DFT results

compound, system, theory, remark, result
clean wurtzite ZnO(10-10), "surface Zn atom (bonded to 3 O, and to O of the adsorbate; level with the adsorbate-free surface's top heavy atom; one of 4 alike) beside the adsorbed product of the step Ti(OiPr)4 → Ti(OiPr)3* + OiPr*, coverage = 0.75/nm2", r2SCAN ΔSCF on r2SCAN+rVV10 geometries, "its lab check passed, but had no case like this; the product may have lower forms", Zn 2p3/2 CLS relative to the substrate component 0.18 eV; initial-state contribution to the Zn 2p3/2 core-level shift relative to the substrate peak 0.13 eV; final-state relaxation term in BE(Zn 2p3/2) − BE(substrate Zn 2p3/2) 0.05 eV
amorphous InGaZnO4 with a surface OH density of 6.9 nm⁻², "surface Zn atom (bonded to 4 O; 2.6 Å below the adsorbate-free surface's top heavy atom) beside the adsorbed product of the step O-H* + O-AlCl2* → (O)2AlCl* + HCl (earlier: AlCl3 monomer binds at O-H and loses Cl as HCl), coverage = 0.86/nm2", PBEsol ΔSCF on r2SCAN+rVV10 geometries, "its lab check passed, but had no case like this; one small patch, and a learned potential made the glass; the surface is metastable, as it has a lower form; the product may have lower forms", Zn 2p3/2 CLS relative to the substrate component 0.00 eV
Ru(0001) surface with a 1/4 ML p(2×2) oxygen adlayer in hcp hollow sites, "Zn atom (bonded to 2 C, and to Ru of the surface) of intact adsorbed ZnEt2, coverage = 0.57/nm2", RPBE ΔSCF on r2SCAN+rVV10 geometries, "not checked against measurements; at best metastable, as a reacted form is lower", work-function-corrected Zn 2p3/2 core-level shift relative to Zn bonded to 2 C in gaseous ZnEt2 (adsorbate-free surface Φ added) -1.94 eV